DFT results

Compound, Symmetry, Theory, Hyperbolic spectral bandwidth Δ(ħω) [eV], Average interband ε₂ between 800 and 2500 nm
Sr3Mg3In8, Immm, r²SCAN, 0.00, 35
Ca2MgAu2In3, "Cm, No. 8", r²SCAN, 0.00, 31
Sc2PdAl6, "P-3m1, No. 164", r²SCAN, 0.00, 42
Ti2MoTc3, "P4/mmm, No. 123", r²SCAN, 0.00, 35
Ni2CuIn, "Pmmn, No. 59", r²SCAN, 0.00, 24
Cu2ZnSbS4, "I-42m, No. 121", r²SCAN, 0.17, 4.2
La2AgAl2, "C2/m, No. 12", r²SCAN, 0.00, 38
Ba2Pd3AuSb4, P-4m2, r²SCAN+rVV10, 0.00, 28
Pd7Ge2Sb, "I4/mmm, No. 139", r²SCAN, 0.00, 31
PtAsTe4, C2/m, r²SCAN+rVV10, 0.00, 50
Y3Mg3RhPd2, "P-62m, No. 189", r²SCAN, 0.00, 42
WIr2Zn2, "Cmmm, No. 65", r²SCAN, 0.00, 27
LaMnGa6, P4/mmm, r²SCAN, 0.00, 42
Co4NiRhIr2, "P4/mmm, No. 123", r²SCAN, 0.00, 56
La3Au9Sn2, Immm, r²SCAN, 0.00, 53
MgBi2, "C2/m, No. 12", r²SCAN+rVV10, 0.00, 40
ordered Ba0.25Sr0.75Mg, "P4/mmm, No. 123", r²SCAN, 0.00, 21
La4Ni2Hg3, "P2/m, No. 10", r²SCAN, 0.00, 42
Mg2Au3Bi, "P4/mmm, No. 123", r²SCAN, 0.00, 38
Mg2Zn2Al3, "C2/m, No. 12", r²SCAN, 0.00, 59
Sr6Bi3O2, "I4/mmm, No. 139", r²SCAN+rVV10, 0.00, 4.5
Mg3Ag3In2, "Pmmn, No. 59", r²SCAN, 0.00, 47
Mg3NiPd2Ga3, "P-62m, No. 189", r²SCAN, 0.00, 48
Mg2HfTiRh4, "P4/mmm, No. 123", r²SCAN, 0.00, 53
Ca2CuAu3, "Fmmm, No. 69", r²SCAN, 0.29, 13
MgRu2Ga2, "P4/mbm, No. 127", r²SCAN, 0.00, 37
Mg5Pt4Au, P4/mmm, r²SCAN, 0.00, 33
YbPtGa, Pnma, r²SCAN, 0.00, 49
Mg4Pd3, R-3, r²SCAN, 0.00, 27
Ca2Pd5As2, "P4/mmm, No. 123", r²SCAN, 0.00, 36
BaPdPtZn, "R3m, No. 160", r²SCAN, 0.00, 24
Mg3PdZn2, "Cmmm, No. 65", r²SCAN, 0.00, 49